Computed values

According to r²SCAN, orthorhombic Cs2SrBeI6 (Cmc2_1, #36) has a net magnetic moment μ of 0.00 μB/atom.
At the r²SCAN level, hexagonal ThCuSi (P-6m2, #187) shows a net magnetic moment μ of 0.19 μB/atom.
At the r2SCAN+D4 level, trigonal Al2Zr3Te8Cl2 (P-3m1, #164) shows a net magnetic moment μ of 0.00 μB/atom.
According to r2SCAN+rVV10, Ho2Sb3Te (P4mm) (remark: 4f moments left out) has a net magnetic moment μ of 0.00 μB/atom.
At the HSE06 level, MgGaGeN3 (Cc) shows a net magnetic moment μ of 0.00 μB/atom.
At the r²SCAN level, švenekite (CaH4As2O8) shows a net magnetic moment μ of 0.00 μB/atom.
At the PBEsol level, orthorhombic PtIrO4 (Fdd2, #43) shows a net magnetic moment μ of 0.00 μB/atom.
At the HSE06+D3 level, monoclinic NaMg2InCl6 (P2_1/m, #11) shows a net magnetic moment μ of 0.00 μB/atom.
According to r²SCAN, Tl2SnSb (P4/nmm) has a net magnetic moment μ of 0.00 μB/atom.
At the HSE06 level, monoclinic Zn6SiO8 (Cm, #8) shows a net magnetic moment μ of 0.00 μB/atom.
At the r²SCAN level, tetragonal Cs4UO5 (I4/m, #87) shows a net magnetic moment μ of 0.00 μB/atom.
At the r²SCAN level, orthorhombic Na2CuP (Cmcm, #63) shows a net magnetic moment μ of 0.00 μB/atom.
At the r²SCAN level, hexagonal Zn2Ga (P-6m2, #187) shows a net magnetic moment μ of 0.00 μB/atom.
According to optB86b-vdW, monoclinic Se5O4 (P2, #3) has a net magnetic moment μ of 0.00 μB/atom.
At the r²SCAN level, SrCoSi3 (I4mm) shows a net magnetic moment μ of 0.00 μB/atom.
At the r²SCAN level, orthorhombic CeNd2TiO7 (Cmc2_1, #36) (remark: 4f moments left out) shows a net magnetic moment μ of 0.00 μB/atom.
According to PBEsol, orthorhombic NdRe4Si2 (Cmmm, #65) (remark: 4f moments left out) has a net magnetic moment μ of 0.00 μB/atom.
According to r2SCAN+rVV10, RbAuBrCl2 (C2/m) has a net magnetic moment μ of 0.00 μB/atom.
According to r2SCAN+rVV10, InI (Cmcm) has a net magnetic moment μ of 0.00 μB/atom.
According to r²SCAN, monoclinic Li2MgGeO4 (P2/c, #13) has a net magnetic moment μ of 0.00 μB/atom.
At the r2SCAN+rVV10 level, monoclinic NiCr2Se2S2 (C2/m, #12) shows a net magnetic moment μ of 0.00 μB/atom.
At the r2SCAN+rVV10 level, hexagonal Pd2SbTe (P-6m2, #187) shows a net magnetic moment μ of 0.00 μB/atom.
At the r²SCAN level, tetragonal NaLi3SiO4 (P4_2/m, #84) shows a net magnetic moment μ of 0.00 μB/atom.
At the rev-vdW-DF2 level, monoclinic AgBi(IO3)4 (Cc, #9) shows a net magnetic moment μ of 0.00 μB/atom.
At the r²SCAN level, CsYMgTe3 (Cmcm) shows a net magnetic moment μ of 0.00 μB/atom.
At the r2SCAN+rVV10 level, Bi4Re2O13 (P21) shows a net magnetic moment μ of 0.00 μB/atom.
At the r2SCAN+rVV10 level, hexagonal KAuPo (P6_3/mmc, #194) shows a net magnetic moment μ of 0.00 μB/atom.
At the PBEsol level, orthorhombic Ac2RuZn (Amm2, #38) shows a net magnetic moment μ of 0.00 μB/atom.
According to rev-vdW-DF2, rhombohedral Hg3(SO4)S2 (R3m, #160) has a net magnetic moment μ of 0.00 μB/atom.
According to r²SCAN, ScCuSi (P4/nmm) has a net magnetic moment μ of 0.00 μB/atom.
According to r2SCAN+rVV10, rhombohedral NaSnS2 (R-3m, #166) has a net magnetic moment μ of 0.00 μB/atom.
At the r²SCAN level, SrAuCd (Pnma) shows a net magnetic moment μ of 0.00 μB/atom.